r2SCAN+rVV10 run on hydroxylated monoclinic HfO2(-111), with 2.3 terminal OH and 2.3 bridging OH per nm², reaction Mo(CO)6 → MoC6O6* (in which the surface's O-H bond parts), 1.31 nm² cell finished: C-O distance at the transition state (a bond that the reaction forms) = 2.00 Å, O-H distance at the transition state (a bond that the reaction breaks) = 1.47 Å, lower bound on the transition state's imaginary frequency = 191 cm-1
optB88-vdW//r2SCAN+rVV10 run on clean TiN(100) surface, H2 adsorbed on a full inhibitor layer of benzotriazole (bound by benzotriazole → C6H4N3* + ½ H2; 5.0 per nm²), 1.78 nm² cell (remark: r2SCAN+rVV10 missed its lab check on layers' densities and losses) finished: molecular adsorption energy (negative if bound) = -0.14 eV
r2SCAN+rVV10 run on methylated amorphous SiO2 (a model of SiOCH), with 2.8 Si-CH3 and 1.4 OH per nm², reaction O-H* + Co(iPr-amd)2 → O-Co(iPr-amd)* + HiPr-amd (Co(iPr-amd)2 = bis(N,N'-diisopropylacetamidinato)cobalt) at a full inhibitor layer of (dimethylamino)trimethylsilane (bound by SiMe3(NMe2) + H* → SiC3H9* + C2H7N; 0.7 per nm²), 1.45 nm² cell (remark: not checked against measurements; one patch of a glass that a learned potential made; the slab may have a lower form) finished: reaction energy (from the separated reactants to the separated products) = 0.39 eV
transition-state theory on rev-vdW-DF2//r2SCAN+rVV10 run on clean Ru(0001), tricarbonyl(trimethylenemethane)ruthenium adsorbed on a full inhibitor layer of butyl(dimethylamino)dimethylsilane (bound by SiMe2(nBu)(NMe2) → SiC8H20N* + ½ H2; 1.9 per nm²), less one molecule per cell,, 1.57 nm² cell, gas at 10 Pa (remark: not checked against measurements; with estimated vibrations) finished: log10 of the equilibrium fractional coverage by the intact molecule, ignoring reactions (250 °C) = 0.0
transition-state theory on r2SCAN+rVV10 run on clean W(110), reaction WF6 → WF5* + F* at a full inhibitor layer of acetylacetone (enol) (bound by Hacac → C5H7O2* + ½ H2; 2.7 per nm²), less one molecule per cell,, 1.48 nm² cell, gas at 10 Pa (remark: not checked against measurements; an unconfirmed saddle; with estimated vibrations) finished: Arrhenius activation energy of the reaction from the adsorbed state (400 °C) = 0.07 eV, log10 of the prefactor of the reaction from the adsorbed state in s⁻¹ (400 °C) = 13.3, log10 of the rate constant of the reaction from the adsorbed state in s⁻¹ (400 °C) = 12.7, log10 of the reverse rate constant in s⁻¹ (400 °C) = -0.8, log10 of the reaction probability per collision (400 °C) = 0.0